Simulation summary

GGA-PBEsol gives InGaS3 (C2/m, #12) ((001) biaxial strain, ε = +0.5%) an energy relative to the unstrained cell of 0.335 meV/atom and a mean in-plane stress, positive in tension of 0.675 GPa.

r2SCAN meta-GGA gives a sheet of HfSeTe (+1.2% biaxial strain in its plane) an energy relative to the unstrained cell of 2.489 meV/atom and a mean in-plane stress, positive in tension of 0.927 N/m.

GGA-PBEsol gives ordered Sn0.1Si0.4Ge0.5 (I-4m2, #119) (uniaxial strain ∥ [110]: -0.5%) an energy relative to the unstrained cell of 0.192 meV/atom and a uniaxial stress, positive in tension of -0.481 GPa.

GGA-PBEsol gives Sn2GeSi (Pmm2) (+3% biaxial strain in the (001) plane, other dimensions held) an energy relative to the unstrained cell of 17.61 meV/atom and a mean in-plane stress, positive in tension of 3.323 GPa.

rev-vdW-DF2 gives ordered WSe0.5Te1.5 (P3m1, #156) (uniaxial strain ∥ [1-100]: -1.5%) an energy relative to the unstrained cell of 2.506 meV/atom and a uniaxial stress, positive in tension of -2.206 GPa.

GFN1-xTB (tight binding) gives ordered InP0.6As0.4 (R3m, #160) (uniaxial strain ∥ [0001]: +1%) an energy relative to the unstrained cell of 0.611 meV/atom and a uniaxial stress, positive in tension of 0.739 GPa.

EAM (force field) gives TaW5Mo2 (Pm, #6) ((010) biaxial strain, ε = +1%) an energy relative to the unstrained cell of 4.794 meV/atom and a mean in-plane stress, positive in tension of 4.694 GPa.

PET-OMAD-S+D3(BJ) (machine-learned potential) gives In2AlAsSb2 (Imm2, #44) ((100) biaxial strain, ε = +2.4%) an energy relative to the unstrained cell of 9.791 meV/atom and a mean in-plane stress, positive in tension of 2.202 GPa.